DFT results

Formula & Case & Functional & Remark & Unpaired electrons (charge +2) & Unpaired electrons (charge +1) & Unpaired electrons (charge 0) & Unpaired electrons (charge -2) & Unpaired electrons (charge -3) & Unpaired electrons (charge -4) \\
\hline
beta-Ca$_{2}$SiO$_{4}$ & V$_{Si}$ & r2SCAN with HSE06 band edges & further charges may be stable & 0.00 & 1 & 0.00 & 0.00 & 1 & 0.00 \\